{"compound": "gas-phase ligand-exchange intermediate (reactants HfF₄ + BH₃, products HfHF₃ + BH₂F)", "system": "spin multiplicity 1, containing both the breaking and the forming bonds", "method": "ωB97M-V//ωB97X-D3(BJ)", "remark": "not checked against measurements", "enthalpy change from the free reactants at 298 K [kJ mol⁻¹]": -66.2}
{"compound": "gas-phase reaction AlH2(CH2CHCH2) → AlH + CH3CHCH2", "method": "optB88-vdW//PBE0-D3(BJ)", "remark": "the same calculation in ωB97M-V missed its lab check", "molar reaction enthalpy at 298 K [kJ mol⁻¹]": 132.7}
{"compound": "hydroxylated MgO(111), with 13.1 bridging OH per nm²", "system": "band of the O-H stretch of OH bonded to three Mg (12 modes per cell), computational cell 0.9 nm² in area", "method": "DFT (PBEsol)", "remark": "not checked against measurements; rough, from few k-points", "total in-plane IR intensity per cell (both components added) [km/mol]": 0.0}
{"compound": "Mo self-diffusion along the Σ5 (001) twist grain boundary in bcc Mo", "method": "RPBE", "remark": "the same calculation in r2SCAN missed its lab check", "Em(V_Mo) along [310] [eV]": 0.45, "Em(V_Mo) along [1̄30] [eV]": 0.45, "migration energy of the Mo self-interstitial atom (SIA) in the [310] direction [eV]": 0.22, "migration energy of the Mo self-interstitial atom (SIA) in the [1̄30] direction [eV]": 0.22}